Relaxed structures from a DFT study of an O vacancy near the interface of amorphous ZrO2 on amorphous Al2O3

They can include metastable forms and reference structures, such as a clean host or a free molecule. Learned potentials proposed many of the starting structures, and made any amorphous part.

A periodic cell (Al104O315Zr80, charge -1, net moment 1 μB), relaxed in HSE06:
499
Lattice="11 11 0 -11 11 0 0 0 23.5601" pbc="T T T"
Al 3.276 7.133 0.083
Al 3.269 18.137 0.102
O 0.7 4.511 0.159
Zr 0.012 6.557 0.176
O 0.701 15.508 0.158
Zr 0.013 17.555 0.176
Zr 1.096 9.468 0.4
Zr -6.378 13.229 0.424
Zr 4.625 13.233 0.428
Zr 1.096 20.467 0.4
O -1.398 3.084 0.528
O -3.891 7.272 0.483
O 7.122 7.263 0.486
O -1.397 14.08 0.528
O 3.728 5.408 0.55
O -8.717 11.149 0.587
O 2.283 11.151 0.582
O 3.723 16.414 0.565
Zr -2.882 12.778 0.806
Zr 8.119 12.782 0.8
Zr 4.476 9.974 1.047
O -0.914 8.278 1.067
Zr -2.967 8.923 1.071
Zr 8.038 8.918 1.062
Zr -6.527 9.977 1.065
O -0.908 19.282 1.06
O 1.657 7.556 1.258
O 1.65 18.56 1.271
O -6.635 7.757 1.446
O 4.371 7.751 1.425
O -2.418 10.934 1.396
O 8.582 10.94 1.398
O -3.597 5.004 1.6
O -3.593 15.992 1.6
O 0.856 1.956 1.682
O 6.306 9.81 1.742
O 0.859 12.954 1.684
O -4.699 9.812 1.763
Zr -5.679 5.765 1.911
Zr 5.325 5.76 1.898
O -6.673 12.051 1.989
O 4.329 12.053 1.991
O -6.018 14.644 2.002
O 4.983 14.652 2.007
O -0.788 5.852 2.114
O -0.782 16.853 2.109
Zr -0.001 3.821 2.179
Zr -0.001 14.819 2.175
O 0.737 9.814 2.388
O 0.736 20.823 2.386
O -4.063 12.599 2.54
O 6.935 12.61 2.529
O -7.701 9.85 2.704
O 3.298 9.845 2.677
Zr -8.93 11.588 2.767
Zr 2.075 11.585 2.765
O 1.583 4.322 3.132
Zr -0.379 8.066 3.078
O -2.52 8.947 3.122
O 8.496 8.95 3.109
O 1.583 15.326 3.129
Zr -0.366 19.068 3.068
Zr 2.965 7.903 3.231
Zr 2.978 18.915 3.274
Zr -2.732 5.345 3.401
O 3.916 6.104 3.366
O -4.358 6.701 3.383
O 6.645 6.698 3.37
Zr 7.416 10.804 3.434
Zr -2.729 16.343 3.404
O 3.922 17.118 3.393
Zr -3.589 10.795 3.461
O -1.525 3.607 3.569
Zr -5.812 13.356 3.583
Zr 5.182 13.362 3.59
O -1.521 14.606 3.568
O 1.231 7.106 3.903
O 1.246 18.102 3.917
O -7.699 12.563 4.119
O 3.292 12.577 4.115
O -1.92 11.73 4.165
O 9.076 11.729 4.176
O -4.056 14.915 4.205
O 6.943 14.924 4.215
O -1.626 6.952 4.391
O 6.085 9.571 4.441
O -1.605 17.958 4.381
O -4.944 9.57 4.467
O -10.017 11.734 4.47
O 0.985 11.723 4.471
Zr 2.701 4.952 4.64
Zr 2.684 15.957 4.64
O -6.569 14.869 4.713
O 4.423 14.885 4.714
Zr -3.545 7.96 4.876
Zr 7.472 7.961 4.855
O -0.13 8.956 4.983
O 6.52 12.408 5.045
Zr -2.644 13.491 5.003
Zr 8.35 13.495 5.007
O -0.107 19.966 4.97
O 3.481 8.394 5.09
O -4.473 12.403 5.057
O -7.524 8.393 5.158
Zr -0.608 10.836 5.526
Zr 10.395 10.839 5.524
O -2.545 9.697 5.645
O 8.484 9.674 5.65
O 1.837 3.382 5.684
O -3.493 5.994 5.715
O 1.832 14.386 5.684
O -3.461 16.977 5.678
Zr -8.661 12.394 5.97
Zr 2.33 12.387 5.973
Zr -5.138 15.734 5.985
Zr 5.848 15.729 6.005
O 1.618 5.915 6.143
Zr -0.084 7.146 6.074
Zr 4.79 9.45 6.124
Zr -0.071 18.158 6.068
Zr -6.21 9.471 6.166
O 1.631 16.93 6.162
O -0.995 1.924 6.278
O -0.777 5.174 6.302
O -6.843 11.44 6.325
O 4.151 11.415 6.29
O -1.004 12.915 6.269
O -0.758 16.18 6.298
O 4.17 5.883 6.405
O 4.175 16.884 6.473
O 6.526 8.322 6.63
O -3.249 3.489 6.675
O -4.486 8.346 6.661
O -3.263 14.491 6.671
O -9.716 10.87 6.775
O 1.265 10.871 6.781
Zr 0.752 4.129 7.235
O 4.911 14.245 7.209
O -6.077 14.285 7.225
Zr 0.77 15.139 7.245
O 1.123 8.084 7.441
O 1.128 19.105 7.445
Zr -2.485 5.259 7.523
Zr -5.27 12.436 7.549
Zr 5.697 12.38 7.537
Zr -2.467 16.255 7.512
Zr 2.912 6.889 7.634
O -1.589 7.302 7.642
Zr -3.187 9.743 7.578
Zr 7.817 9.714 7.566
O -1.091 10.465 7.584
O 9.92 10.472 7.582
O -1.576 18.303 7.63
O -3.231 11.843 7.698
O 7.756 11.82 7.672
Zr 2.904 17.915 7.673
O 1.587 2.32 7.938
O 3.794 8.709 7.862
O 5.828 10.322 7.921
O -5.177 10.367 7.946
O 1.568 13.317 7.924
O -4.551 5.274 7.982
O -7.212 8.746 7.977
O -4.539 16.324 7.957
Zr -1.457 1.614 8.26
Zr -1.418 12.611 8.263
O -0.975 3.728 8.423
O -0.966 14.728 8.405
O 1.533 5.471 8.532
Zr 0.744 9.854 8.46
O 1.576 16.477 8.546
Zr 0.749 20.894 8.456
O -6.968 12.032 8.924
O 3.99 11.983 8.882
Zr 5.12 15.224 9.05
Zr -5.857 15.299 9.058
O 6.163 13.415 9.257
O -4.814 13.473 9.27
O 4.029 6.074 9.379
O -0.018 0.728 9.527
O 8.382 9.246 9.464
O -2.651 9.259 9.476
O 0.011 11.717 9.524
O -2.356 16.589 9.542
O 4.12 17.067 9.451
O -2.384 5.586 9.55
Zr 4.36 9.926 9.555
Zr -6.668 10.068 9.567
O 3.232 14.643 9.748
O 3.268 3.642 9.777
O 2.201 10.38 9.782
O -8.789 10.456 9.794
Zr 2.302 12.745 9.763
Zr -8.721 12.811 9.8
Zr -1.54 7.454 9.918
Zr -1.503 18.447 9.902
O 0.03 8.725 10.044
O 0.086 19.718 10.035
O -2.049 2.192 10.124
O -2.012 13.184 10.125
O -5.234 8.547 10.2
O 5.826 8.497 10.259
O 2.317 18.409 10.319
O 2.23 7.422 10.385
Zr 2.155 5.341 10.469
Zr 2.167 16.333 10.485
O 0.858 3.736 10.649
Zr -1.386 4.074 10.62
O 0.847 14.752 10.65
Zr -1.371 15.071 10.632
O -5.155 11.019 10.707
O 5.866 10.959 10.671
O -0.384 6.071 11.108
Zr -6.53 7.299 11.098
Zr 4.347 7.387 11.066
Zr 5.636 12.873 11.142
O 5.609 15.04 11.081
O -5.341 15.152 11.083
O -0.336 17.08 11.096
Zr 7.314 9.615 11.192
Zr -3.713 9.653 11.194
Zr -5.39 12.974 11.15
Zr -0.8 0.874 11.468
O -7.339 9.147 11.458
Zr -0.787 11.872 11.467
O -7.292 12.638 11.489
O 3.724 12.63 11.461
O -2.549 7.877 11.594
Zr 1.551 8.982 11.594
O 3.642 9.222 11.562
O -2.496 18.864 11.583
Zr 1.565 19.957 11.574
O 1.322 12.442 11.726
O 1.299 1.457 11.751
O -2.743 11.338 11.932
O 8.244 11.345 11.936
O -2.749 4.473 12.135
O -2.712 15.451 12.126
O 3.201 5.903 12.194
O -4.825 6.576 12.199
Al -4.411 16.084 12.238
O 3.275 16.917 12.206
O -0.811 2.753 12.25
Al -4.468 4.846 12.278
O -0.049 10.13 12.309
O -0.783 13.739 12.268
O -0.036 21.124 12.291
Al 0.89 3.199 12.376
Al 0.918 14.179 12.36
Al -0.222 6.292 12.876
Al -8.268 12.232 12.935
Al 2.75 12.218 12.911
O -4.526 13.068 12.949
Al -0.189 17.277 12.869
O 6.481 13.095 12.96
O 1.16 18.468 13.016
Al -3.442 7.363 13.111
O 1.117 7.48 13.051
O 6.99 9.062 13.147
Al -3.416 18.301 13.079
O 0.666 4.791 13.241
O -4.034 9.114 13.159
O 0.737 15.791 13.212
O -8.888 10.477 13.409
O 2.092 10.503 13.441
Al -2.885 12.334 13.52
Al 8.118 12.327 13.525
O 2.2 2.899 13.566
O 2.216 13.872 13.564
O -1.898 6.327 13.689
O -1.829 17.303 13.703
Al 2.736 6.589 13.803
O 4.255 11.636 13.82
O 9.836 11.763 13.848
Al 2.763 17.584 13.811
O -6.771 11.655 13.861
O -1.175 11.762 13.86
O -4.373 4.638 14.04
O -4.366 15.644 14.002
Al -2.587 4.562 14.127
O -7.435 8.186 14.14
Al -10.678 10.679 14.064
Al 0.313 10.693 14.082
Al -2.587 15.555 14.096
O 3.524 8.19 14.169
O -2.348 2.828 14.448
Al -7.425 10.015 14.441
Al 3.572 10.017 14.431
Al -5.372 12.519 14.428
Al 5.634 12.502 14.423
O -2.356 13.829 14.447
O 4.399 5.884 14.64
O 7.037 11.421 14.707
O -3.961 11.453 14.726
O 4.393 16.871 14.675
Al 6.858 9.632 14.829
Al -4.145 9.682 14.839
Al 1.521 15.074 14.847
Al 1.517 4.073 14.862
O -4.22 7.341 14.903
O 6.766 7.361 14.933
O 0.846 1.187 15.102
Al -0.781 2.121 15.097
O 0.829 12.2 15.126
Al -0.792 13.128 15.098
Al -6.086 7.542 15.193
Al 4.894 7.544 15.19
O 1.965 5.809 15.262
Al -5.571 15.637 15.267
Al 5.413 15.617 15.303
O 1.955 16.822 15.257
O -5.82 9.499 15.435
O 5.175 9.495 15.432
O -0.203 9.646 15.41
O -0.193 20.636 15.395
O -0.176 3.823 15.512
O -5.769 13.848 15.535
O -0.179 14.838 15.487
O 5.232 13.818 15.554
O -2.779 9.175 15.839
O 8.231 9.17 15.843
O -2.578 5.21 15.971
O -7.972 10.756 15.968
O 3.062 10.801 15.958
O -2.587 16.218 15.969
Al -2.801 7.307 16.086
Al -2.804 18.301 16.095
O 2.379 3.167 16.186
Al -8.82 12.312 16.241
Al 2.179 12.332 16.236
O 2.382 14.186 16.182
O -1.028 7.08 16.391
O -1.03 18.082 16.405
Al -1.69 10.42 16.546
Al 9.311 10.416 16.544
O -1.407 12.221 16.497
O 9.605 12.215 16.493
Al -0.772 5.183 16.618
Al -0.782 16.184 16.61
Al 0.042 8.458 16.692
Al 0.046 19.458 16.688
O -6.658 7.379 16.859
O 4.311 7.356 16.858
Al 2.244 6.239 16.999
Al 2.221 17.232 16.997
O -5.167 15.881 17.052
O 5.841 15.877 17.062
Al -6.659 10.305 17.171
Al 4.344 10.31 17.172
O 1.61 7.912 17.346
Al -5.523 13.442 17.304
Al 5.486 13.426 17.328
O 1.614 18.908 17.346
O -5.753 11.771 17.358
O 5.273 11.754 17.432
Al -3.37 4.654 17.506
O 7.233 13.848 17.538
O -3.777 13.852 17.535
Al -3.379 15.659 17.502
O 0.688 16.489 17.548
O 0.696 5.497 17.55
O -3.646 7.155 17.678
O -3.654 18.148 17.684
O -0.661 9.703 17.822
O -2.994 10.967 17.823
O 8.012 10.969 17.821
Al -2.527 12.65 17.75
Al 8.487 12.648 17.75
O -0.649 20.71 17.814
O 2.451 12.539 17.946
Al 2.507 3.368 17.976
Al -5.38 7.642 18.008
Al 5.605 7.622 17.998
O -8.556 12.524 17.951
Al 2.51 14.38 17.974
O -1.442 4.365 18.114
O 3.164 5.165 18.08
O -1.445 15.363 18.11
O 3.169 16.178 18.073
O 5.54 9.35 18.19
O -5.45 9.371 18.201
O -8.022 10.058 18.408
O 2.968 10.065 18.395
Al 4.875 4.977 18.625
O -6.621 14.16 18.585
O 4.379 14.169 18.587
Al 4.878 15.989 18.629
Al 2.12 8.652 18.881
Al -4.088 10.207 18.927
Al 6.892 10.215 18.907
Al 2.123 19.646 18.883
O 1.133 3.534 19.149
O 1.139 14.541 19.15
Al 0.119 5.042 19.23
O -3.411 5.104 19.248
Al 0.112 16.041 19.229
O -3.415 16.104 19.247
O -1.896 2.047 19.321
O -1.906 13.047 19.32
O -5.702 6.59 19.36
O 5.286 6.578 19.357
Al -0.327 10.373 19.43
Al 2.657 11.498 19.449
Al -0.326 21.369 19.428
Al -3.004 6.932 19.462
Al -8.344 11.491 19.458
Al -3.008 17.937 19.457
O -1.272 6.819 19.671
O -3.338 8.815 19.717
O 7.656 8.826 19.706
O -1.276 17.818 19.671
Al -2.216 3.824 19.775
O 0.658 8.972 19.841
O -10.165 11.62 19.769
O 0.833 11.627 19.759
Al -2.221 14.824 19.771
O 0.656 19.967 19.836
O 1.11 6.223 20.178
O 3.022 7.916 20.177
O 1.107 17.22 20.181
O 3.019 18.913 20.185
O -4.33 11.407 20.28
O 6.669 11.407 20.275
Al 0.971 2.3 20.404
Al 0.971 13.304 20.402
O -8.277 12.992 20.473
O 2.723 12.995 20.472
O -5.691 15.428 20.453
O 5.305 15.437 20.45
Al -0.006 7.535 20.61
O -1.577 10.781 20.575
O 9.424 10.779 20.571
Al -7.054 14.21 20.585
Al 3.943 14.215 20.586
Al -0.008 18.532 20.608
Al -2.772 12.272 20.713
Al 8.228 12.268 20.707
O -0.781 15.211 20.747
O -0.78 4.217 20.751
O -7.284 10.622 20.773
O 3.718 10.625 20.76
Al 2.675 6.303 21.017
O -3.212 14.028 21.041
O 7.784 14.026 21.033
Al 2.67 17.304 21.026
Al -5.312 6.076 21.18
Al 5.691 6.072 21.174
O -3.754 6.935 21.179
O -3.761 17.945 21.169
O 2.955 4.519 21.355
Al -3.774 8.668 21.426
Al 7.223 8.68 21.412
Al -7.063 8.868 21.401
Al 3.936 8.873 21.392
Al 5.241 11.275 21.444
O 2.955 15.522 21.363
Al -5.757 11.268 21.45
O -5.97 13.216 21.605
O 5.031 13.221 21.599
O -5.36 9.35 21.69
O 5.637 9.356 21.691
Al -4.656 14.456 21.847
Al 6.344 14.457 21.845
O -6.703 6.947 21.947
O 4.298 6.946 21.938
O 0.428 2.409 22.115
O 0.43 13.408 22.114
O 0.032 8.042 22.313
Al -1.508 10.626 22.328
Al 9.495 10.627 22.323
O 0.034 19.041 22.31
O -2.564 12.015 22.483
O 8.438 12.016 22.478
Al -0.683 3.849 22.569
O -4.646 5.064 22.594
O -2.629 9.295 22.604
O 8.37 9.297 22.597
Al -0.683 14.846 22.567
O -4.64 16.065 22.593
O 1.928 6.343 22.669
O 1.928 17.346 22.678
O -1.612 5.493 22.962
O -1.608 16.488 22.959
Al 2.467 4.544 23.123
O -7.9 8.926 23.066
O 3.099 8.927 23.055
O 0.028 10.938 23.08
Al 2.468 15.546 23.132
O 0.03 21.939 23.078
O -5.937 11.333 23.229
O 5.057 11.342 23.222
Al 1.247 1.542 23.512
O 2.749 2.774 23.451
Al -3.286 5.711 23.523
Al 1.248 12.542 23.512
O -4.446 13.689 23.501
O 6.555 13.691 23.497
O 2.752 13.777 23.455
Al -3.28 16.7 23.526

A periodic cell (Al104O315Zr80, charge -2), relaxed in HSE06:
499
Lattice="11 11 0 -11 11 0 0 0 23.5601" pbc="T T T"
Al 3.284 7.131 0.069
Al 3.269 18.141 0.107
O 0.708 4.514 0.16
Zr 0.016 6.56 0.178
O 0.706 15.508 0.157
Zr 0.019 17.558 0.174
Zr 1.101 9.472 0.403
Zr -6.375 13.23 0.431
Zr 4.635 13.24 0.425
Zr 1.099 20.471 0.406
O -1.39 3.09 0.526
O 3.732 5.405 0.541
O -3.887 7.275 0.48
O 7.141 7.262 0.482
O -1.396 14.081 0.529
O -8.711 11.152 0.591
O 2.28 11.159 0.567
O 3.727 16.417 0.563
Zr -2.881 12.78 0.812
Zr 8.127 12.785 0.781
Zr 4.49 9.974 1.024
O -0.911 8.275 1.074
Zr -2.962 8.923 1.079
Zr 8.05 8.92 1.053
Zr -6.523 9.977 1.072
O -0.889 19.29 1.053
O 1.665 7.555 1.245
O 1.662 18.56 1.266
O 4.384 7.746 1.405
O -6.63 7.759 1.448
O -2.414 10.935 1.392
O 8.601 10.943 1.377
O -3.594 5.007 1.601
O -3.59 15.986 1.604
O 0.866 1.961 1.684
O 6.32 9.814 1.713
O 0.863 12.961 1.681
O -4.696 9.813 1.767
Zr -5.674 5.768 1.913
Zr 5.324 5.761 1.9
O -6.675 12.053 1.996
O 4.333 12.056 1.98
O -6.017 14.646 2.003
O 4.988 14.656 2.003
O -0.777 5.856 2.115
O -0.774 16.858 2.104
Zr 0.009 3.827 2.186
Zr 0.003 14.826 2.179
O 0.741 9.808 2.389
O 0.743 20.826 2.388
O -4.066 12.599 2.538
O 6.928 12.613 2.472
O 3.294 9.848 2.625
O -7.696 9.85 2.712
Zr -8.918 11.596 2.773
Zr 2.079 11.587 2.759
Zr -0.376 8.054 3.089
O -2.518 8.949 3.126
O 8.516 8.951 3.096
O 1.586 15.33 3.133
Zr -0.366 19.07 3.068
O 1.581 4.327 3.151
Zr 2.964 7.905 3.197
Zr 2.982 18.913 3.28
Zr -2.735 5.343 3.411
O 3.916 6.105 3.358
O -4.356 6.706 3.379
O 6.648 6.699 3.364
Zr 7.432 10.825 3.413
Zr -2.736 16.341 3.415
O 3.927 17.114 3.394
Zr -3.59 10.797 3.473
O -1.519 3.613 3.572
Zr -5.809 13.371 3.595
Zr 5.191 13.355 3.579
O -1.518 14.609 3.57
O 1.239 7.096 3.904
O 1.25 18.107 3.911
O 9.106 11.735 4.143
O -7.693 12.578 4.124
O 3.29 12.577 4.101
O -1.918 11.733 4.163
O -4.059 14.913 4.209
O 6.943 14.916 4.209
O -1.627 6.948 4.391
O 6.114 9.569 4.393
O -1.603 17.955 4.379
O -4.946 9.567 4.47
O -10.006 11.741 4.473
O 0.988 11.72 4.465
Zr 2.696 15.95 4.649
Zr 2.697 4.98 4.661
O -6.569 14.891 4.717
O 4.429 14.869 4.718
Zr 7.479 7.975 4.841
Zr -3.541 7.958 4.879
O 3.505 8.456 5.001
O -0.126 8.949 4.993
O 6.564 12.37 4.954
Zr -2.643 13.492 5.008
Zr 8.362 13.488 4.997
O -0.106 19.963 4.971
O -4.469 12.397 5.052
O -7.521 8.384 5.164
Zr -0.604 10.835 5.529
Zr 10.398 10.841 5.519
O -2.547 9.701 5.639
O 8.488 9.693 5.641
O 1.854 3.396 5.699
O -3.494 5.988 5.706
O 1.835 14.384 5.683
O -3.463 16.979 5.676
Zr -8.659 12.403 5.978
Zr 2.33 12.386 5.973
Zr 5.854 15.714 6.013
Zr -5.15 15.759 5.999
Zr -0.062 7.148 6.099
Zr 4.802 9.486 6.073
Zr -0.073 18.154 6.069
O 1.639 5.929 6.175
Zr -6.208 9.467 6.17
O 1.631 16.928 6.158
O -1.006 1.908 6.272
O -0.764 5.181 6.308
O -6.842 11.435 6.319
O 4.168 11.449 6.267
O -1.005 12.915 6.267
O -0.758 16.176 6.296
O 4.189 5.922 6.428
O 4.171 16.871 6.468
O 6.53 8.332 6.603
O -3.241 3.493 6.659
O -4.483 8.343 6.662
O -3.255 14.492 6.674
O -9.713 10.869 6.774
O 1.255 10.878 6.779
O 4.93 14.241 7.223
O -6.079 14.278 7.221
Zr 0.769 15.136 7.248
Zr 0.763 4.143 7.256
O 1.13 19.104 7.442
Zr -2.479 5.255 7.522
O 1.119 8.08 7.478
Zr -2.468 16.253 7.514
O -1.596 7.3 7.646
Zr -3.185 9.745 7.578
Zr 7.816 9.722 7.56
O -1.099 10.47 7.583
O 9.92 10.474 7.577
Zr -5.277 12.428 7.551
Zr 5.657 12.361 7.616
O -1.574 18.301 7.624
Zr 2.949 6.927 7.723
O 3.76 8.776 7.727
O -3.237 11.845 7.695
O 7.745 11.827 7.691
Zr 2.905 17.911 7.668
O 1.575 2.311 7.939
O 5.83 10.307 7.904
O -5.179 10.36 7.948
O 1.553 13.319 7.921
O -4.549 5.27 7.983
O -7.212 8.74 7.978
O -4.541 16.313 7.972
Zr -1.461 1.614 8.261
Zr -1.42 12.613 8.263
O -0.983 3.725 8.42
O -0.967 14.729 8.405
Zr 0.743 9.853 8.473
O 1.567 16.485 8.545
Zr 0.743 20.891 8.452
O 1.5 5.469 8.56
O -6.982 12.012 8.914
O 3.967 12.013 8.865
Zr 5.122 15.226 9.069
Zr -5.868 15.277 9.062
O 6.165 13.42 9.293
O -4.83 13.453 9.276
O 3.998 6.007 9.393
O -0.022 0.722 9.53
O -2.393 5.577 9.55
O 8.383 9.248 9.457
O -2.669 9.257 9.477
Zr 4.364 9.801 9.532
O 0.004 11.721 9.526
O -2.355 16.589 9.543
O 4.119 17.072 9.451
Zr -6.673 10.061 9.573
O 3.223 14.655 9.736
O 3.265 3.591 9.793
O -8.797 10.442 9.8
O 2.19 10.369 9.782
Zr 2.308 12.731 9.756
Zr -8.733 12.793 9.803
Zr -1.55 7.452 9.924
Zr -1.505 18.447 9.904
O -0.008 8.743 10.048
O 0.087 19.714 10.031
O -2.049 2.19 10.125
O -2.02 13.184 10.123
O -5.243 8.542 10.208
O 5.867 8.464 10.279
O 2.316 18.407 10.328
O 2.128 7.379 10.424
Zr 2.143 5.324 10.492
Zr 2.16 16.328 10.483
Zr -1.398 4.076 10.628
Zr -1.375 15.065 10.635
O 0.831 3.728 10.663
O 5.846 10.942 10.668
O -5.16 11.018 10.707
O 0.84 14.751 10.655
Zr 4.325 7.39 11.021
O -0.428 6.068 11.133
Zr -6.539 7.296 11.105
O 5.59 15.033 11.099
O -5.34 15.143 11.09
O -0.334 17.077 11.098
Zr 7.307 9.616 11.186
Zr -3.72 9.653 11.198
Zr 5.628 12.845 11.162
Zr -5.407 12.971 11.161
Zr -0.813 0.871 11.469
O -7.344 9.145 11.468
Zr -0.785 11.86 11.467
O -7.302 12.598 11.495
O 3.711 12.653 11.464
O -2.57 7.876 11.597
Zr 1.545 8.959 11.597
O 3.611 9.202 11.602
O -2.475 18.876 11.587
Zr 1.559 19.956 11.571
O 1.315 12.435 11.729
O 1.284 1.451 11.762
O -2.747 11.335 11.937
O 8.233 11.357 11.941
O -2.711 15.439 12.13
O -2.765 4.468 12.15
O 3.146 5.89 12.21
O -4.839 6.567 12.213
Al -4.411 16.093 12.24
O 3.267 16.91 12.211
O -0.833 2.741 12.263
Al -4.486 4.835 12.294
O -0.056 10.13 12.321
O -0.787 13.728 12.271
O -0.045 21.119 12.292
Al 0.868 3.193 12.387
Al 0.914 14.169 12.361
Al -0.239 6.291 12.894
Al -8.282 12.227 12.943
Al 2.744 12.21 12.909
Al -0.192 17.273 12.87
O -4.534 13.057 12.955
O 6.478 13.098 12.977
O 1.157 18.465 13.021
Al -3.456 7.361 13.113
O 1.088 7.482 13.091
O 6.994 9.056 13.146
Al -3.417 18.294 13.061
O -4.049 9.112 13.165
O 0.732 15.784 13.215
O 0.625 4.777 13.263
O -8.895 10.468 13.412
O 2.08 10.516 13.466
Al -2.889 12.329 13.523
Al 8.113 12.324 13.533
O 2.191 2.901 13.565
O 2.207 13.863 13.572
O -1.922 6.332 13.704
O -1.826 17.297 13.709
Al 2.715 6.598 13.805
O 4.261 11.625 13.802
Al 2.749 17.582 13.81
O -6.784 11.656 13.878
O -1.184 11.757 13.874
O 9.828 11.753 13.861
O -4.371 15.633 14.004
O -4.386 4.626 14.057
Al -2.599 4.557 14.131
O -7.438 8.179 14.145
Al 0.307 10.693 14.088
Al -2.592 15.552 14.091
Al 0.315 21.672 14.062
O 3.492 8.192 14.213
Al -7.433 10.009 14.445
Al 3.565 10.017 14.43
Al -5.378 12.514 14.435
Al 5.631 12.489 14.427
O -2.352 2.824 14.462
O -2.362 13.827 14.451
O 4.395 5.883 14.644
O -3.967 11.449 14.734
O 7.032 11.409 14.715
O 4.38 16.857 14.688
Al 6.854 9.612 14.829
Al -4.153 9.678 14.845
Al 1.511 15.073 14.845
Al 1.511 4.071 14.865
O -4.232 7.338 14.91
O 6.752 7.371 14.946
O 0.848 1.183 15.096
Al -0.781 2.117 15.1
O 0.817 12.202 15.143
Al -0.799 13.126 15.104
Al -6.092 7.53 15.196
Al 4.878 7.54 15.197
O 1.962 5.801 15.268
Al -5.575 15.636 15.266
Al 5.397 15.6 15.314
O 1.943 16.823 15.258
O -5.827 9.498 15.444
O 5.17 9.495 15.442
O -0.21 9.649 15.42
O -0.194 20.631 15.395
O -0.175 3.811 15.532
O -5.773 13.846 15.539
O -0.185 14.836 15.492
O 5.225 13.794 15.575
O -2.783 9.17 15.841
O 8.232 9.164 15.848
O -2.579 5.206 15.978
O -7.983 10.745 15.974
O 3.083 10.83 15.957
O -2.592 16.218 15.973
Al -2.802 7.3 16.081
Al -2.81 18.297 16.093
O 2.379 3.16 16.186
Al -8.822 12.307 16.241
Al 2.177 12.344 16.235
O 2.379 14.196 16.183
O -1.03 7.075 16.394
O -1.035 18.078 16.41
Al -1.692 10.417 16.546
Al 9.309 10.413 16.542
O -1.412 12.22 16.505
O 9.614 12.211 16.499
Al -0.769 5.18 16.623
Al -0.787 16.184 16.61
Al 0.038 8.454 16.695
Al 0.042 19.454 16.688
O 4.292 7.34 16.867
O -6.661 7.377 16.864
Al 2.254 6.241 16.998
Al 2.217 17.23 16.996
O -5.173 15.877 17.055
O 5.838 15.873 17.067
Al -6.659 10.3 17.167
Al 4.344 10.31 17.173
O 1.605 7.911 17.348
Al -5.525 13.44 17.304
Al 5.489 13.411 17.349
O 1.612 18.907 17.346
O -5.76 11.769 17.355
Al -3.373 4.654 17.509
O 5.29 11.737 17.495
O 7.235 13.845 17.547
O -3.78 13.851 17.542
Al -3.385 15.661 17.504
O 0.686 16.487 17.549
O 0.701 5.497 17.554
O -3.646 7.154 17.678
O -3.66 18.139 17.684
O -0.669 9.698 17.828
O -3 10.966 17.825
O 8.012 10.97 17.816
Al -2.533 12.647 17.754
Al 8.494 12.647 17.751
O -0.649 20.708 17.812
O 2.456 12.546 17.945
Al 2.504 3.364 17.975
Al -5.378 7.642 18.007
Al 5.597 7.608 17.996
O -8.559 12.52 17.952
Al 2.508 14.385 17.974
O -1.437 4.367 18.121
O 3.161 5.157 18.085
O -1.445 15.363 18.114
O 3.166 16.18 18.075
O 5.529 9.334 18.188
O -5.449 9.37 18.203
O -8.019 10.054 18.411
O 2.958 10.067 18.387
Al 4.872 4.969 18.628
O -6.622 14.153 18.59
O 4.377 14.171 18.592
Al 4.876 15.991 18.632
Al 2.118 8.653 18.878
Al -4.09 10.206 18.931
Al 6.873 10.225 18.889
Al 2.124 19.643 18.882
O 1.132 3.529 19.151
Al 0.123 5.04 19.229
O -3.409 5.107 19.249
O 1.137 14.541 19.151
Al 0.109 16.04 19.228
O -1.882 2.045 19.319
O -1.907 13.046 19.322
O -3.415 16.104 19.25
O -5.702 6.592 19.36
O 5.281 6.569 19.357
Al -0.329 10.371 19.432
Al 2.656 11.501 19.443
Al -0.323 21.367 19.424
Al -3.002 6.934 19.461
Al -8.341 11.487 19.459
Al -3.01 17.943 19.453
O -1.272 6.825 19.673
O -3.336 8.816 19.72
O 7.648 8.835 19.692
O -1.278 17.822 19.668
Al -2.211 3.824 19.773
O 0.659 8.974 19.844
O -10.162 11.614 19.772
O 0.831 11.628 19.753
Al -2.222 14.824 19.772
O 0.657 19.964 19.832
O 1.111 6.224 20.176
O 3.024 7.916 20.17
O 1.106 17.219 20.179
O 3.019 18.913 20.186
O -4.33 11.407 20.282
O 6.671 11.406 20.271
Al 0.973 2.295 20.406
Al 0.968 13.303 20.401
O 5.302 15.443 20.449
O -8.275 12.988 20.474
O 2.719 12.994 20.473
O -5.688 15.423 20.456
Al -0.004 7.535 20.611
O -1.576 10.783 20.58
O 9.427 10.774 20.565
Al -7.052 14.205 20.585
Al 3.94 14.216 20.582
Al -0.009 18.532 20.606
O 3.722 10.626 20.747
Al -2.772 12.272 20.716
Al 8.231 12.265 20.697
O -0.781 15.21 20.747
O -0.779 4.22 20.755
O -7.281 10.621 20.776
Al 2.679 6.302 21.009
O -3.211 14.028 21.042
O 7.779 14.022 21.015
Al 2.67 17.306 21.025
Al -5.31 6.079 21.18
Al 5.697 6.07 21.171
O -3.753 6.937 21.176
O -3.762 17.954 21.16
O 2.956 4.517 21.349
Al -3.771 8.669 21.429
Al 7.225 8.689 21.4
Al -7.06 8.867 21.403
Al 3.939 8.875 21.383
Al 5.241 11.282 21.433
O 2.954 15.524 21.36
Al -5.755 11.267 21.455
O -5.967 13.213 21.606
O 5.033 13.224 21.584
O -5.357 9.351 21.69
O 5.637 9.359 21.691
Al -4.654 14.455 21.849
Al 6.345 14.461 21.832
O 4.301 6.944 21.93
O -6.701 6.95 21.945
O 0.434 2.412 22.116
O 0.43 13.408 22.113
O 0.032 8.042 22.313
Al -1.511 10.628 22.334
Al 9.502 10.628 22.318
O 0.035 19.038 22.305
O -2.568 12.016 22.485
O 8.449 12.02 22.462
Al -0.675 3.854 22.572
O -4.64 5.066 22.588
O -2.628 9.294 22.607
O 8.375 9.299 22.586
Al -0.681 14.847 22.569
O -4.629 16.067 22.588
O 1.932 6.343 22.66
O 1.931 17.348 22.676
O -1.608 5.496 22.963
O 3.103 8.928 23.044
O -1.603 16.486 22.958
Al 2.47 4.545 23.118
O -7.895 8.928 23.068
O 0.025 10.936 23.082
Al 2.473 15.549 23.131
O 0.039 21.941 23.071
O -5.933 11.333 23.234
O 5.06 11.352 23.208
O 2.754 2.775 23.448
Al 1.253 1.543 23.514
Al -3.283 5.712 23.524
Al 1.253 12.55 23.51
O -4.445 13.691 23.503
O 6.561 13.697 23.478
O 2.759 13.781 23.451
Al -3.271 16.695 23.534
